With r2SCAN+rVV10, we obtain for VSn15Te16 (#229) a shear modulus of 31 GPa and an E of 77 GPa.

With r2SCAN meta-GGA, we obtain for Zn8Ni4Y (#139) a shear modulus of 52 GPa and an E of 137 GPa.

With r2SCAN meta-GGA, we obtain for CdCu2GeSe3S (#8) a shear modulus of 26 GPa and an E of 69 GPa.

Calculations on Y4TeS2 (#63) with r2SCAN+rVV10 yield a shear modulus of 22 GPa and an E of 61 GPa.

Calculations on ZnMn2N (#63) with r2SCAN meta-GGA yield a shear modulus of 76 GPa and an E of 184 GPa.

Calculations on AlGa4Mn (#140) with r2SCAN meta-GGA yield a shear modulus of 33 GPa and an E of 85 GPa.

Calculations on YNb2Ga4 (I4/mmm) with r2SCAN meta-GGA yield a shear modulus of 75 GPa and an E of 187 GPa.

With r2SCAN meta-GGA, we obtain for Ag3Mg9Sr (#12) a shear modulus of 20 GPa and an E of 53 GPa.

With r2SCAN meta-GGA, we obtain for RhNb8 (#148) a shear modulus of 46 GPa and an E of 127 GPa.

With r2SCAN+rVV10, we obtain for MgV2Ru3 (P4/mmm) a shear modulus of 114 GPa and an E of 288 GPa.

Calculations on CuPd2La (#62) with r2SCAN meta-GGA yield a shear modulus of 31 GPa and an E of 85 GPa.

With r2SCAN+rVV10, we obtain for BiPbTl3 (#12) a shear modulus of 8 GPa and an E of 22 GPa.

Calculations on Ta2BS (#194) with r2SCAN meta-GGA yield a shear modulus of 128 GPa and an E of 318 GPa.

With r2SCAN meta-GGA, we obtain for Pd8Ge2Sb (#12) a shear modulus of 35 GPa and an E of 97 GPa.

Calculations on Al2Pd5Y (#139) with r2SCAN meta-GGA yield a shear modulus of 64 GPa and an E of 167 GPa.

With r2SCAN+rVV10, we obtain for Al2Ca3Na2F14 (#199) a shear modulus of 31 GPa and an E of 79 GPa.

With r2SCAN+rVV10, we obtain for ReVTaS6 (#1) a shear modulus of 37 GPa and an E of 92 GPa.

With r2SCAN meta-GGA, we obtain for IrMn3 (#194) a shear modulus of 57 GPa and an E of 150 GPa.

Calculations on ZrNdSb (#139) with r2SCAN+rVV10 yield a shear modulus of 41 GPa and an E of 105 GPa.

With r2SCAN meta-GGA, we obtain for PdMoHf2 (#123) a shear modulus of 61 GPa and an E of 163 GPa.

Calculations on HfAg2Br6 (#148) with r2SCAN+D4 yield a shear modulus of 7 GPa and an E of 19 GPa.

With r2SCAN meta-GGA, we obtain for Co2Ta3Hf (#42) a shear modulus of 60 GPa and an E of 165 GPa.

With r2SCAN meta-GGA, we obtain for Sc3Te2Se2 (C2/m) a shear modulus of 36 GPa and an E of 88 GPa.

Calculations on Pd8Ba2As (#38) with r2SCAN meta-GGA yield a shear modulus of 35 GPa and an E of 93 GPa.